Simulation summary

LAK on r²SCAN geometries predicts that a Zn atom (bonded to 4 O; 2.89 Å from the defect) at interstitial H (charge +1; as a hydroxyl; nearest metals Ga at 2.3 Å, Ga at 2.4 Å, Zn at 2.5 Å, Zn at 2.9 Å and Ga at 3.1 Å) in In-Ga-Zn oxide (amorphous, 1:3:2 metal atomic ratio) (remark: such values missed their lab check; a learned potential made the glass; includes a lasting rearrangement of the glass) has a ⁶⁷Zn quadrupole coupling constant (C_Q) of 15.0 MHz.
RPBE//r²SCAN+rVV10 gives the removal of one surface atom as WS3(g) on W(110) surface carrying 14.2 adsorbed sulfur atoms per nm², with no termination before adsorption (in-plane supercell area: 0.85 nm2) (remark: not checked against measurements; a rebuilt layer, which a real surface needn't reach; an upper bound) an E_rem, lowest value among the sites found, any ligands sourced from the surface of 1.09 eV.
TASK predicts that an O vacancy near the interface of Al2O3 on As-terminated In0.5Ga0.5As(001) (1.8 Å into the amorphous Al2O3 from interface 1, the upper As-terminated (001) face of In0.5Ga0.5As against Al2O3, at a site bonded to 4 Al) (remark: one site in one model; one charge is only metastable; the carrier is trapped on other atoms nearby; the same calculation in HSE06 missed its lab check) has an ε(+1/0) − E_VBM, In0.5Ga0.5As of -0.32 eV.
HSE06-D3(BJ)//r²SCAN+rVV10 gives the ligand transfer O* + Hhfac → O-H* + hfac*, which hands hfac to a top Ti atom (originally bonded to 5 O) on clean TiO2(110) (rutile) (in-plane supercell area: 1.15 nm2) (remark: not checked against measurements; sensitive to the slab's thickness) an adsorption energy of the unreacted molecule (negative = exothermic) of -1.21 eV, an energy of reaction, separated reactants to product of -1.32 eV and a ΔE_rxn from separated reactants to product, lowest-energy surface structure found of -2.19 eV.